DFT results

one-shot HSE06 on r2SCAN+rVV10 orbitals and geometries predicts that an M-phase (P21/c) ZrO2 (-111) film with 6 layers of metal ions and vacuum on both sides (with 2 H2O taken up on each face, doped with 1 Si for Zr per 44 Å² cell, dopants in the outermost cation layer) (remark: the same calculation in r2SCAN+rVV10 missed its lab check; includes a lasting rearrangement of the host) has a segregation energy relative to the film center (negative = favorable) of -1.370 eV per Si.

RPBE//r2SCAN+rVV10 predicts that the reaction N(surface) + 3/2 Br2(g) → 3 Br(surface) + 1/2 N2(g) on β-Si3N4(10-10) slab, initially clean, following replacement of nitrogen by bromine (3.0 N nm⁻², 3 Br for each) (surface area of 1.32 nm² per cell) (remark: not checked against measurements; a rebuilt layer, which a real surface needn't reach; this coverage is unstable against its neighbours, or a lower structure was missed) has an average reaction energy from zero to this coverage of -4.13 eV.

HSE06 on r2SCAN geometries predicts that an O atom (bonded to 2 Ga and 1 Zn; 3.10 Å from the defect) at interstitial H (charge -1; as a hydroxyl; nearest metals Zn at 2.4 Å, Zn at 2.6 Å, Ga at 2.7 Å, In at 2.7 Å and In at 3.0 Å) in amorphous 3:2:1 indium-gallium-zinc oxide (remark: such values missed their lab check; a learned potential made the glass; metals trap two of the electrons, and in HSE06 such forms are almost never as stable as charge +1; includes a lasting rearrangement of the glass) has a ¹⁷O quadrupolar coupling constant C_Q of 5.81 MHz.

ωB97M-V/C-PCM//B3LYP-D4 predicts that the wet-etch reaction in which aqueous HF2⁻ breaks the Ge-Ge bond of germanium modeled as a GeH2(GeH3)-GeH3 cluster (1 extra explicit H2O, etchant concentration 1 mol/L, direct, adduct-free) (remark: this method missed its lab check; with so few waters the separated reactants lie too high, so the etchant seems too reactive) has a G_rel of the reactant complex (RC) at 25 °C, with the infinitely separated reactants set to zero of 39.1 kJ mol⁻¹, a Gibbs energy of the transition state relative to the separated reactants (2 Ge-F bonds form, Ge-Ge breaks and H transfer, 25 °C) of 147.6 kJ/mol and a Gibbs free energy of the product complex relative to the separated reactants at 25 °C of 40.7 kJ mol⁻¹.

HSE06 on r2SCAN geometries predicts that a Zn atom (bonded to 4 O at 1.96 to 2.02 Å) in amorphous In-Zn oxide (In:Zn = 1:2) (defect-free, quenched sample 3) (remark: such values missed their lab check; a learned potential made the glass; the sign means little, as η is near 1) has a ⁶⁷Zn quadrupole coupling C_Q (eQV_zz/h) of 11.5 MHz.

r2SCAN+rVV10 predicts that the etch step (*O)Si(OH)3 + H2O(g) → *OH + Si(OH)4(g) (H2O breaking the last Si-O back bond, with a neighbouring group of the surface as the proton's relay; once the site has reacted with 2 H2O) on α-quartz SiO2 (10-10) slab, vicinal silanol coverage 7.6 nm⁻² (simulation cell of 1.31 nm²) has a calculated initial thin-slab band gap including surface states of 6.37 eV, a calculated electronic gap of the thin slab model at the TS geometry, counting surface states of 5.57 eV and a calculated band gap E_g of the thin slab after reaction (surface states included, any gas-phase product removed) of 6.33 eV.

HSE06 on r2SCAN geometries gives an O atom (bonded to 2 Ga and 2 Zn; 2.59 Å from the defect) at an O vacancy with one H 4.0 Å away (charge -1; as H on metal; the missing O was bonded to 2 Ga and 2 Zn; the metals nearest to the vacant site are Ga at 1.3 Å, Zn at 1.8 Å, Zn at 2.0 Å, Zn at 3.1 Å and Ga at 3.6 Å) in amorphous 1:3:6 indium-gallium-zinc oxide (remark: such values missed their lab check; a learned potential made the glass; metals trap two of the electrons, and in HSE06 such forms are almost never as stable as charge +1; includes a lasting rearrangement of the glass) a ¹⁷O quadrupolar coupling constant C_Q of 4.28 MHz.

r2SCAN+rVV10 gives the short-circuited Pt/o-Hf0.5Zr0.5O2/Pt heterostructure (polar Pca2_1 phase, all layers (111)-oriented) (6 cation planes thick, ordered alloy, fcc Pt strained to fit the film, abrupt single-domain model, polarization counted from cubic fluorite, polarized from bottom to top, with one O vacancy just under cation plane 3 from the bottom (by its place in the cubic fluorite), on a site that is threefold in the bulk, one per 45 Å², neutral cell, planes counted from the interface that the polarization points away from) (remark: not checked against measurements; an electrode reconstructed; the defect may be spread over several sites) an out-of-plane polar displacement of cations relative to anions in cation layer 1 of -0.26 Å, an out-of-plane polar displacement of cations relative to anions in cation layer 2 of -0.17 Å, an out-of-plane polar displacement of cations relative to anions in cation layer 3 of 0.11 Å, an out-of-plane polar displacement of cations relative to anions in cation layer 4 of 0.14 Å, an out-of-plane polar displacement of cations relative to anions in cation layer 5 of 0.17 Å and an out-of-plane polar displacement of cations relative to anions in cation layer 6 of 0.23 Å.

HSE06 on r2SCAN geometries gives an O atom (bonded to 4 In; 3.36 Å from the defect) at an O vacancy (charge +2; the missing O was bonded to 4 In; nearest metals In at 2.4 Å, In at 2.4 Å, In at 2.4 Å, In at 2.5 Å and In at 3.1 Å) in In2O3 in the amorphous phase (remark: such values missed their lab check; a learned potential made the glass) a ¹⁷O quadrupolar coupling constant C_Q of 2.39 MHz.

ωB97M-V//ωB97X-D3(BJ) predicts that the gas-phase dissociative ionization e⁻ + RhCp(vtms)(CO) → Rh(vtms)(CO)⁺ (rearranged) + Cp + 2 e⁻ (vtms: vinyltrimethylsilane) (remark: not checked against measurements) has a thermochemical threshold at 0 K of 9.89 eV.

HSE06 on r2SCAN geometries predicts that a Zn atom (bonded to 4 O at 1.97 to 2.04 Å) in In-Zn-O in the amorphous phase (In:Zn at. ratio 2:1) (quenched, defect-free, sample ID 8) (remark: such values missed their lab check; a learned potential made the glass) has a ⁶⁷Zn quadrupole coupling C_Q (eQV_zz/h) of 31.2 MHz.

DFT-r2SCAN predicts that an In atom (bonded to 6 O at 2.07 to 2.53 Å) in In-Ga-O in the amorphous phase (In:Ga at. ratio 1:2) (quenched, defect-free, sample ID 4) (remark: such values missed their lab check, which had only other elements; a learned potential made the glass) has a C_Q(¹¹⁵In) of -166 MHz and an asymmetry parameter of the nuclear quadrupole interaction of 0.87.